Computed values

| crystal | symmetry | functional | formation energy per atom [eV per atom] |
|---|---|---|---|
| tetragonal ordered Zr₁.₅Ti₀.₅Pd | P4mm | r²SCAN | -0.5 |
| rhombohedral CsPaI₆ | R3̄m | r2SCAN+rVV10 | -1.3 |
| trigonal PdAu₂Sb₆ | P3̄1m | r2SCAN+rVV10 | -0.1 |
| tetragonal ZrTi₂PdN | P4/mmm | r²SCAN | -1.1 |